Computed values

When the aqueous cleavage of the Sn-O bond of Sn(OH)3-OSn(OH)3 (a cluster model of SnO2) by F⁻ (3 further explicit waters, etchant at 1 mol/L, a second alternative to the lowest path found, a path on which the metal first binds the new group) is calculated with r2SCAN-D4/SMD//B3LYP-D4 (remark: this method missed its lab check; the metal has fewer neighbors than in many solids, so may react far more easily than its film; the metal may hold too few waters; ωB97M-V's barriers on metals are below measured ones; forms with a further bridge, which can be much lower, were left out), the Gibbs free energy barrier at 25 °C (largest rise from the reactants or any preceding minimum) is 51.1 kJ mol⁻¹.